Computed values

## wurtzite BeO (P63mc), Ge on Be's site
DD-RSH-CAM results
minimum Ge–O interatomic distance in charge state -2: 2.03 angstrom
Ge off-site displacement, q = -2: 0.33 angstrom
minimum Ge–O interatomic distance in charge state -4: 1.95 angstrom
Ge off-site displacement, q = -4: 0.46 angstrom

## inverse spinel Zn₂SnO₄ (P4₁22, tetragonal), germanium replacing zinc, site 4a, first coordination shell 6 × O, average site–O distance 2.13 Å
HSE results
minimum Ge–O interatomic distance in charge state +2: 1.89 angstrom
Ge off-site displacement, q = +2: 0.07 angstrom